{"formula": "corundum (Al2O3)", "case": "interstitial Co atom, N↑ − N↓ equivalent to 3 μB at q = +2 and 2 μB at q = +1", "xc": "HISS", "remark": "such values missed their lab check", "reorganization energy in charge state +2, from the optimized geometry of charge state +1 [eV]": 1.33, "Huang–Rhys S of the final charge state +2 after a vertical transition at the geometry of charge state +1": 15, "effective phonon energy ħΩ in charge state +2, along the +2/+1 configuration coordinate [meV]": 79, "reorganization energy in charge state +1, from the optimized geometry of charge state +2 [eV]": 1.32, "Huang–Rhys S of the final charge state +1 after a vertical transition at the geometry of charge state +2": 15, "effective phonon energy ħΩ in charge state +1, along the +2/+1 configuration coordinate [meV]": 79}
{"formula": "monoclinic HfO2", "sg": "P21/c", "case": "Al on Hf's site next to interstitial H, net spin 1 μB at charge +1 and 0 μB at charge 0", "xc": "DFT-r2SCAN", "remark": "the same atoms are lower as another defect; one charge would lose its carrier to a band; from an extrapolated curve; such values missed their lab check", "reorganization energy in charge state +1, from the optimized geometry of charge state 0 [eV]": 0.74, "Huang–Rhys S of the final charge state +1 after a vertical transition at the geometry of charge state 0": 24}
{"formula": "diamond-cubic Ge", "case": "interstitial Mn atom, N↑ − N↓ equivalent to 5 μB at q = +2 and 4 μB at q = +1", "xc": "DD-r²SCAN", "remark": "such values missed their lab check", "reorganization energy in charge state +2, from the optimized geometry of charge state +1 [eV]": 0.07, "Huang–Rhys S of the final charge state +2 after a vertical transition at the geometry of charge state +1": 5.1, "effective phonon energy ħΩ in charge state +2, along the +2/+1 configuration coordinate [meV]": 15, "reorganization energy in charge state +1, from the optimized geometry of charge state +2 [eV]": 0.07, "Huang–Rhys S of the final charge state +1 after a vertical transition at the geometry of charge state +2": 4.7, "effective phonon energy ħΩ in charge state +1, along the +2/+1 configuration coordinate [meV]": 14}
{"formula": "diamond cubic Si", "case": "substitutional Mo impurity, N↑ − N↓ equivalent to 2 μB at q = 0 and 1 μB at q = -1", "xc": "DFT-r2SCAN", "remark": "one charge would lose its carrier to a band; such values missed their lab check", "reorganization energy in charge state 0, from the optimized geometry of charge state -1 [eV]": 0.05, "Huang–Rhys S of the final charge state 0 after a vertical transition at the geometry of charge state -1": 1.5, "effective phonon energy ħΩ in charge state 0, along the 0/-1 configuration coordinate [meV]": 34, "reorganization energy in charge state -1, from the optimized geometry of charge state 0 [eV]": 0.05, "Huang–Rhys S of the final charge state -1 after a vertical transition at the geometry of charge state 0": 1.4, "effective phonon energy ħΩ in charge state -1, along the 0/-1 configuration coordinate [meV]": 34}
{"formula": "4H-SiC", "sg": "P63mc", "case": "Ag on Si's site, on the hexagonal site of Si, net spin 2 μB at charge +1 and 3 μB at charge 0", "xc": "DFT-r2SCAN", "remark": "such values missed their lab check", "reorganization energy in charge state +1, from the optimized geometry of charge state 0 [eV]": 0.15, "Huang–Rhys S of the final charge state +1 after a vertical transition at the geometry of charge state 0": 1.8, "effective phonon energy ħΩ in charge state +1, along the +1/0 configuration coordinate [meV]": 53, "reorganization energy in charge state 0, from the optimized geometry of charge state +1 [eV]": 0.17, "Huang–Rhys S of the final charge state 0 after a vertical transition at the geometry of charge state +1": 2.2, "effective phonon energy ħΩ in charge state 0, along the +1/0 configuration coordinate [meV]": 58}
{"formula": "beta-Ga2O3", "sg": "C2/m", "case": "vacancy of O, on the O site with 3 Ga neighbours at a mean 1.87 Å, net spin 1 μB at charge +1 and 0 μB at charge 0, in a metastable form at charge +1", "xc": "HISS", "remark": "one charge is never the lowest (negative U); such values missed their lab check", "reorganization energy in charge state +1, from the optimized geometry of charge state 0 [eV]": 1.43, "Huang–Rhys S of the final charge state +1 after a vertical transition at the geometry of charge state 0": 48, "effective phonon energy ħΩ in charge state +1, along the +1/0 configuration coordinate [meV]": 26, "reorganization energy in charge state 0, from the optimized geometry of charge state +1 [eV]": 1.57, "Huang–Rhys S of the final charge state 0 after a vertical transition at the geometry of charge state +1": 44, "effective phonon energy ħΩ in charge state 0, along the +1/0 configuration coordinate [meV]": 32}
{"formula": "α-GaN", "case": "Sb substituting for N, N↑ − N↓ equivalent to 1 μB at q = +3 and 2 μB at q = +2", "xc": "DD-r²SCAN", "remark": "the spin is unsure; such values missed their lab check", "reorganization energy in charge state +3, from the optimized geometry of charge state +2 [eV]": 0.61, "reorganization energy in charge state +2, from the optimized geometry of charge state +3 [eV]": 2.05}
{"formula": "β-Si3N4", "case": "Al substituting for Si, N↑ − N↓ equivalent to 1 μB at q = 0 and 0 μB at q = -1", "xc": "DD-r²SCAN", "remark": "from an extrapolated curve; such values missed their lab check", "reorganization energy in charge state 0, from the optimized geometry of charge state -1 [eV]": 0.84, "Huang–Rhys S of the final charge state 0 after a vertical transition at the geometry of charge state -1": 12}
{"formula": "wurtzite AlN", "sg": "P63mc, no. 186", "case": "Y–vacancy complex (Y_Al–V_Al), spin magnetic moments of 1 and 0 μB in charge states -2 and -3, respectively, metastable in charge state -3", "xc": "HISS", "remark": "such values missed their lab check", "reorganization energy in charge state -2, from the optimized geometry of charge state -3 [eV]": 1.35, "Huang–Rhys S of the final charge state -2 after a vertical transition at the geometry of charge state -3": 24, "effective phonon energy ħΩ in charge state -2, along the -2/-3 configuration coordinate [meV]": 51, "reorganization energy in charge state -3, from the optimized geometry of charge state -2 [eV]": 1.04, "Huang–Rhys S of the final charge state -3 after a vertical transition at the geometry of charge state -2": 23, "effective phonon energy ħΩ in charge state -3, along the -2/-3 configuration coordinate [meV]": 40}
{"formula": "InGaZnO4", "sg": "P2/m", "case": "vacancy of O next to interstitial H, with its cations ordered, on the O site with 1 Ga + 3 In neighbours at a mean 2.15 Å, net spin 0 μB at charge +3 and 1 μB at charge +2, in a metastable form at charge +2", "xc": "DD-r²SCAN", "remark": "one charge is never the lowest (negative U); the pair isn't bound at some charges; an unsure charge correction; such values missed their lab check", "reorganization energy in charge state +3, from the optimized geometry of charge state +2 [eV]": 1.03, "Huang–Rhys S of the final charge state +3 after a vertical transition at the geometry of charge state +2": 40, "effective phonon energy ħΩ in charge state +3, along the +3/+2 configuration coordinate [meV]": 21, "effective phonon energy ħΩ in charge state +2, along the +3/+2 configuration coordinate [meV]": 20, "FWHM at 0 K of the luminescence from hole capture by a centre of charge +2 [eV]": 0.45}
{"formula": "cubic In2O3", "case": "vacancy–H complex (V_O–H_i), N↑ − N↓ equivalent to 0 μB at q = +3 and 1 μB at q = +2", "xc": "DFT-r2SCAN", "remark": "one charge is never the lowest (negative U); the pair isn't bound at some charges; such values missed their lab check", "reorganization energy in charge state +3, from the optimized geometry of charge state +2 [eV]": 0.41, "Huang–Rhys S of the final charge state +3 after a vertical transition at the geometry of charge state +2": 11, "effective phonon energy ħΩ in charge state +3, along the +3/+2 configuration coordinate [meV]": 23, "effective phonon energy ħΩ in charge state +2, along the +3/+2 configuration coordinate [meV]": 13}
{"formula": "alpha-quartz SiO2", "case": "C substituting for O, N↑ − N↓ equivalent to 1 μB at q = -1 and 0 μB at q = -2", "xc": "DFT-HSE06", "remark": "such values missed their lab check", "reorganization energy in charge state -1, from the optimized geometry of charge state -2 [eV]": 1.74, "reorganization energy in charge state -2, from the optimized geometry of charge state -1 [eV]": 2.37}
{"formula": "tetragonal ordered Ge0.25Si0.75", "sg": "P-4m2, no. 115", "case": "Ir substituting for Si, ordered alloy, Wyckoff 1c, site NN: 4 Si, d_avg = 2.36 Å", "xc": "DD-RSH-CAM", "remark": "a charge may not be stable; unreliable, as a larger cell changes the relaxation energy greatly; this method missed its lab check on levels", "relaxation energy for hole capture in charge state 0 [eV]": 0.21, "⟨ħω⟩ (h⁺ capture, initial q = 0) [meV]": 30}